crystal; system; method; remark; segregation energy from a substitutional site in bulk MoSi2 (negative if bound) (most stable site) [eV]
P replacing Mo at the coincidence interface between tetragonal MoSi₂ (110) and β-phase Si₃N₄ (0001); one solute per 0.53 nm² of interface, lattice-matched at 3:1 surface cells with a 29.9° twist, mismatch strain of 3.1% and 2.8% taken up by Si₃N₄; PBEsol; "not checked against measurements; an idealized interface, with no sites tried inside the Si3N4"; -4.08